Computed values

Compound, Case, Theory, Remark, Result
single interstitial In atom in a-Ru50Ti50, "initially placed in the largest voids and relaxed, averaged over sites", r2SCAN meta-GGA, not checked against measurements; a learned potential made the glass; some hops end in hardly any well, "solution energy at the saddle point of the lowest-barrier hop, relative to bulk In 1.28 eV"
single interstitial Rh atom in a-Ta2N, "initially placed in the largest voids and relaxed, averaged over sites", RPBE on r2SCAN geometries, "the same calculation in r2SCAN missed its lab check; a learned potential made the glass; other atoms move most in some hops; an estimate, as the glass settled further at some sites; single hops understate the barrier to diffusion", "solution energy at the saddle point of the lowest-barrier hop, relative to bulk Rh 1.05 eV"
single interstitial Ni atom in a-Ni50Ta50, "initially placed in the largest voids and relaxed, averaged over sites", RPBE on r2SCAN geometries, not checked against measurements; a learned potential made the glass; other atoms move most in some hops, "solution energy at the saddle point of the lowest-barrier hop, relative to bulk Ni 1.21 eV"
an extra Ta atom in amorphous TaN, "relaxed from the largest voids, mean over sites", r2SCAN meta-GGA, "this method missed its lab check; a learned potential made the glass; other atoms move most in some hops; an estimate, as the glass settled further at some sites; single hops understate the barrier to diffusion", "solution energy at the saddle point of the lowest-barrier hop, relative to bulk Ta 2.33 eV"
an extra In atom in amorphous W50Si20N30, "relaxed from the largest voids, mean over sites", RPBE on r2SCAN geometries, "the same calculation in r2SCAN missed its lab check; a learned potential made the glass; an estimate, as the glass settled further at some sites; the glass settled further at some sites; other atoms move most in some hops; single hops understate the barrier to diffusion", "solution energy at the saddle point of the lowest-barrier hop, relative to bulk In 3.17 eV"
single interstitial Rh atom in a-W39Si23N38, "initially placed in the largest voids and relaxed, averaged over sites", RPBE on r2SCAN geometries, "the same calculation in r2SCAN missed its lab check; a learned potential made the glass; an estimate, as the glass settled further at some sites; the glass settled further at some sites; single hops understate the barrier to diffusion", "solution energy at the saddle point of the lowest-barrier hop, relative to bulk Rh 1.41 eV"
single interstitial Nb atom in a-Ru72B28, "initially placed in the largest voids and relaxed, averaged over sites", r2SCAN meta-GGA, not checked against measurements; a learned potential made the glass; other atoms move most in some hops, "solution energy at the saddle point of the lowest-barrier hop, relative to bulk Nb 2.01 eV"